Pt2Ga5 in R-3m by r2SCAN+rVV10 → formation energy from the elements -0.48 eV per atom
TiZnIn2 in P4/mmm by r2SCAN → elastic tensor component C13 57.02 GPa, elastic tensor component C33 167.5 GPa, elastic tensor component C44 52.48 GPa, Poisson's ratio (Hill) 0.255, longitudinal acoustic velocity (polycrystalline average) 4.672 km s⁻¹, polycrystalline shear wave velocity 2.679 km s⁻¹
MgZnGa4O8 in Amm2 by PBEsol → directionally averaged hole effective mass (harmonic mean) 1.860 m₀, optical transition energy (median) 8.979 eV
LaPtAu2 in C2/c, +2.4% uniaxial strain parallel to [100] by r2SCAN → lattice parameter a 5.472 Å, lattice constant b 13.69 Å, lattice parameter c 5.313 Å, mass per unit volume 13.87 g/cm^3, nearest-neighbor distance averaged over all atoms 2.810 Å, distance from platinum to the closest atom in its first coordination shell 2.746 Å